Simulation summary

Task: estimate the DD-PBE0 on HSE06 geometries result for C replacing O neighboring Ti replacing Zr in monoclinic zirconium(IV) oxide in P2_1/c, #14 (charge +1, spin 1/2, on the O site with 3 Zr at a mean 2.09 Å, about C1 symmetry, nucleus: Zr with 6 O at 2.04 to 2.28 Å and 1 C at 2.39 Å, 2.39 Å from the atom with the most spin) (remark: hardly checked against measurements for such a metal; this charge is never the stable one; the isotropic part is numerically unsure by about 3 MHz; the isotropic part lacks core polarization).
Answer: a_iso(⁹¹Zr) -11.5 MHz